Computed values

| Crystal | System | Method | Remark | Result |
|---|---|---|---|---|
| HfAl$_2$O$_5$ with an amorphous structure | reaction Hf-O + HF → Hf-F + H-O of one molecule with one Hf-O bond, at one 2.12 Å bond picked for a low transition state, with the attacked Hf bonded to 6 O, and the leaving O to 2 Al and 1 Hf at angles of 100° and 106° to the bond, in the product | r2SCAN+rVV10 | a learned potential made the glass; the molecule falls apart with no barrier; the attacked bond doesn't fully break | distance from the attacked Hf to the leaving O 2.50 Å; distance from the attacked Hf to the molecule's F 2.04 Å; distance from the molecule's F to the transferred H 1.68 Å; distance from the leaving O to the transferred H 0.99 Å |
| amorphous HfSiO4 | reaction Hf-O + HCl → Hf-Cl + H-O of one molecule with one Hf-O bond, at one 2 Å bond picked for a low transition state, with the attacked Hf bonded to 6 O, and the leaving O to 1 Si and 1 Hf at an angle of 164° to the bond, in the product | r2SCAN+rVV10 | a learned potential made the glass; other bonds change too; the molecule falls apart with no barrier; the attacked bond doesn't fully break | distance from the attacked Hf to the leaving O 2.39 Å; distance from the attacked Hf to the molecule's Cl 2.72 Å; distance from the molecule's Cl to the transferred H 3.06 Å; distance from the leaving O to the transferred H 0.98 Å |
| HfO$_2$ with an amorphous structure | reaction Hf-O + HCl → Hf-Cl + H-O of one molecule with one Hf-O bond, at one 2.12 Å bond picked as typical, with the attacked Hf bonded to 6 O, and the leaving O to 4 Hf at angles of 89°, 102° and 137° to the bond, in the product | r2SCAN+rVV10 | a learned potential made the glass; other bonds change too; the molecule falls apart with no barrier | distance from the attacked Hf to the leaving O 3.00 Å; distance from the attacked Hf to the molecule's Cl 2.42 Å; distance from the molecule's Cl to the transferred H 2.66 Å; distance from the leaving O to the transferred H 1.02 Å |
| Hf$_2$Si$_2$O$_5$N$_2$ with an amorphous structure | reaction Hf-O + H2O → Hf-OH + H-O of one molecule with one Hf-O bond, at one 2.02 Å bond picked for a low transition state, with the attacked Hf bonded to 3 O and 2 N, and the leaving O to 3 Hf at angles of 122° and 133° to the bond, in the product | r2SCAN+rVV10 | a learned potential made the glass; other bonds change too; the attacked bond doesn't fully break | distance from the attacked Hf to the leaving O 2.07 Å; distance from the attacked Hf to the molecule's O 2.03 Å; distance from the molecule's O to the transferred H 3.13 Å; distance from the leaving O to the transferred H 0.99 Å |